At the hybrid DFT (HSE06) level, MgHfNi2 (Fm-3m) shows a lowest optical phonon frequency at Γ (imaginary shown as negative) of 125.1 cm⁻¹.
According to hybrid DFT (HSE06), tetragonal Ba2TlSbO6 (I4/m) has a lowest optical phonon frequency at Γ (imaginary shown as negative) of 35.23 cm⁻¹.
According to DFT (PBEsol), hexagonal intermetallic YNi2Zn (P63/mmc) has a lowest optical phonon frequency at Γ (imaginary shown as negative) of 73.46 cm⁻¹, a basal-plane resistivity due to electron-phonon scattering at 300 K of 15.62 micro-ohm cm, a phonon contribution to the c-axis resistivity at 300 K of 26.70 micro-ohm cm, a λep of 0.285 and an electron mean free path (EMFP) at 300 K of 6.975 nm.
At the hybrid DFT (HSE06) level, tetragonal intermetallic HfPtPdZn (I-4m2) shows a lowest optical phonon frequency at Γ (imaginary shown as negative) of 105.9 cm⁻¹.
According to hybrid DFT (HSE06), monoclinic Ga2S2Se (Cc) ((001) plane strained biaxially by -3%, remaining dimensions unchanged) has a lowest optical phonon frequency at Γ (imaginary shown as negative) of 64.41 cm⁻¹.
According to BEEF-vdW, cubic intermetallic TaNi2Al (Fm-3m) has a lowest optical phonon frequency at Γ (imaginary shown as negative) of 135.9 cm⁻¹.
According to r²SCAN+rVV10, trigonal indium zirconium fluoride (In2ZrF6) (P-3m1) has a lowest optical phonon frequency at Γ (imaginary shown as negative) of 43.11 cm⁻¹.
At the DFT (r2SCAN) level, rhombohedral HgSiF6 (R-3) (constrained to the HgGeF6 lattice) shows a lowest optical phonon frequency at Γ (imaginary shown as negative) of 96.66 cm⁻¹.